{"compound": "CdI2-type hafnium disulfide", "method": "PBE+D3(BJ)", "volume [Å³ per atom]": 22}
{"compound": "AgAl", "space_group": "P2/m", "system": "Zn substituting for Ag (next to 10 Ag and 2 Al), 1 in 16", "method": "PBE", "lattice constant a [Å]": 5.092, "lattice constant b [Å]": 2.913, "lattice constant c [Å]": 9.281, "mean distance from the doped site to its 12 nearest neighbours [Å]": 2.883, "change in volume per atom [%]": -0.581}
{"compound": "CaBe2Ge2-type Ni₂P₂Th", "system": "(100) face, slab thickness = 10.2 Å", "method": "PBEsol", "work function [eV]": 4.0}
{"compound": "Ta4SeS", "space_group": "P4mm", "method": "PBEsol", "density of states within about 0.2 eV of the Fermi level [states/eV per atom]": 0.518}
{"compound": "Mg₄O₅Zn", "space_group": "Immm, #71", "system": "(010) face, slab thickness = 6.3 Å", "method": "LDA", "electron affinity [eV]": 2.6}
{"compound": "InGaSeTe", "space_group": "R3m", "method": "PBE+D3(BJ)", "formation energy [eV per atom]": -0.3}
{"compound": "alpha-LiAlO2", "space_group": "R-3m", "system": "(11-20) surface, 8.4 Å film", "method": "PBE+D3", "ionization energy [eV]": 5.8}
{"compound": "Ge₇Si₅", "space_group": "P3m1, #156", "method": "LAK", "remark": "doubtful: it includes the strain energy of another functional's geometry", "formation energy [eV per atom]": 0.1}
{"compound": "GeHf₂O₈Si", "space_group": "I4̄, #82", "system": "Zr replacing Hf (site 1 of 2), on 1 of 4 sublattice sites", "method": "PBE", "calculated widest gap near the Fermi level [eV]": 4.197, "calculated gap between filled and empty levels [eV]": 4.197}
{"compound": "WMoS2Se2", "space_group": "Cm", "system": "sheet, 2 layers", "method": "PBE+D3(BJ)", "cleavage energy [J/m²]": 0.6}
{"compound": "Ge₂SbScTe₅", "space_group": "P3m1, #156", "system": "neutral Ge-on-Te antisite (next to 6 Ge), 36 atoms/cell", "method": "rev-vdW-DF2", "calculated widest gap near the Fermi level [eV]": 0.353, "calculated gap between filled and empty levels [eV]": 0.000}
{"compound": "wurtzite lithium chloride", "system": "(101̄0) face, slab thickness = 13.6 Å", "method": "PBE", "mean distance to the nearest neighbour [Å]": 2.341, "distance between the film's outermost nuclei [Å]": 11.48, "shortest distance between two atoms [Å]": 2.258}